First-principles data

We ran B3LYP-D4/C-PCM with 12 explicit outer waters on [Cu(C2H3O3)(H2O)](aq) (T-shaped, singlet, ligand bound by 1 alcohol OH and 1 carboxyl O, protonated at coordinated alcohol O; ligand, in any protonation state: glycolate) and found that its mean copper–carboxyl oxygen bond length is 1.932 angstrom, its mean Cu–OH(alcohol) bond length is 2.361 angstrom, its ⟨r(Cu–OH2)⟩ is 1.907 angstrom, its count of donated hydrogen bonds to outer-sphere water is 3 and its number of hydrogen bonds accepted from outer-sphere water molecules is 4.